RuPd2Pt9 (space group P4/mmm)
functional: r²SCAN
number of 4d electrons per ruthenium atom in filled states: 7.0
occupied Ru 4d band center relative to the Fermi level: -3.20 eV
number of 4d electrons per palladium atom in filled states: 9.2
occupied Pd 4d band center relative to the Fermi level: -2.82 eV
number of 5d electrons per platinum atom in filled states: 8.9
occupied Pt 5d band center relative to the Fermi level: -3.46 eV

SrCaHf2O6 (space group Pmc21, orthorhombic)
functional: r²SCAN
hydrostatic pressure coefficient of the energy gap: 10.4 meV/GPa
computed dE_g/d ln V: -1.74 eV
computed direct band gap deformation potential ∂Eg,dir/∂ln V: -1.74 eV
incompressibility K: 167 GPa

Ca2Rh4GeAs3 (space group P-4m2, tetragonal)
functional: r²SCAN
ΔEf: -0.83 eV per atom

Ba2Pd4PtSb3 (space group P-4m2, tetragonal)
functional: r²SCAN
volume: 23.6 Å³ per atom

SrNi2Si (space group R-3m, rhombohedral)
functional: r²SCAN
volume: 18.3 Å³ per atom

MnHfN2 (space group I41/amd)
functional: r²SCAN
Mn-3d N(EF) per eV per Mn atom: 0.30
Hf-5d N(EF) per eV per Hf atom: 0.14
N-2p N(EF) per eV per N atom: 0.090

NaNi4P3 (space group P4/mmm, tetragonal)
functional: r²SCAN
volume: 12.8 Å³ per atom

Sc6IrSe2 (space group P-62m, hexagonal)
functional: r²SCAN
avg. Bader vol. (Sc): 13.7 Å³
avg. Bader vol. (Ir): 38.5 Å³
avg. Bader vol. (Se): 30.1 Å³

CdSO3-II
functional: r²SCAN
m*_DOS (electrons): 1.1 mₑ
electron effective density of states (Nc) at 300 K: 2.8e+19 cm⁻³
CB1–CB2 separation: 0.22 eV
hole effective mass mh*: 3.3 mₑ
hole DOS effective mass: 3.1 mₑ
VB effective density of states at 300 K: 1.4e+20 cm⁻³

La3Au4Al7 (space group C2/m)
functional: r²SCAN
imaginary part of the dielectric constant due to interband transitions at 0.5 eV: 77
imaginary part of the dielectric constant due to interband transitions at 0.75 eV: 56
imaginary part of the dielectric constant due to interband transitions at 1 eV: 43
imaginary part of the dielectric constant due to interband transitions at 1.25 eV: 35
imaginary part of the dielectric constant due to interband transitions at 1.5 eV: 27
imaginary part of the dielectric constant due to interband transitions at 2 eV: 21

SrMgAgZn2 (space group Imm2, orthorhombic)
functional: r²SCAN
Sr-4d N(EF) per eV per Sr atom: 0.97
Ag-4d N(EF) per eV per Ag atom: 0.034
Zn-3d N(EF) per eV per Zn atom: 0.006

Bi2Ge3Te6 (space group R-3m)
functional: HSE
computed energy gap: 0.94 eV
lab value: band gap = 0.24 eV (0 K)